MgO (space group Fm-3m), Li on Mg's site next to Li on Mg's site, charge -1, spin 1/2, about C2v symmetry, nucleus: Mg with 6 O at 2.07 to 2.13 Å, 2.13 Å from the atom with the most spin, mean of 2 alike
functional: r2SCAN on HSE06 geometries
remark: HSE06, which gave the structure, may spread the hole too far
e²qQ/h for ²⁵Mg: 2.06 MHz
N↑ − N↓ in the atom's Voronoi cell: -0.005 electrons

α-Al<sub>2</sub>O<sub>3</sub> (space group R-3c), magnesium–calcium complex (Mg<sub>Al</sub>–Ca<sub>Al</sub>), charge -1, spin 1/2, about C1 symmetry, nucleus: Mg with 6 O at 1.91 to 2.21 Å, part of the defect, 1.99 Å from the atom with the most spin
functional: DD-PBE0 on HSE06 geometries
e²qQ/h for ²⁵Mg: 7.17 MHz
N↑ − N↓ in the atom's Voronoi cell: -0.005 electrons

bixbyite In<sub>2</sub>O<sub>3</sub> (space group Ia-3), magnesium–germanium complex (Mg<sub>In</sub>–Ge<sub>In</sub>), charge +1, spin 1/2, on the In site with 6 O at a mean 2.18 Å and the In site with 6 O at a mean 2.19 Å, about C1 symmetry, nucleus: Mg with 6 O at 2.09 to 2.28 Å, part of the defect, 2.12 Å from the atom with the most spin
functional: r2SCAN on HSE06 geometries
remark: a lower, rearranged state exists
e²qQ/h for ²⁵Mg: 5.78 MHz
N↑ − N↓ in the atom's Voronoi cell: -0.007 electrons

3C-SiC (space group F-43m), Mg on Si's site, 3C polytype, charge 0, spin 1, about C3v symmetry, nucleus: Mg with 4 C at 2.04 to 2.14 Å, part of the defect, 2.13 Å from the atom with the most spin
functional: PBEsol on HSE06 geometries
e²qQ/h for ²⁵Mg: -14.0 MHz
N↑ − N↓ in the atom's Voronoi cell: 0.091 electrons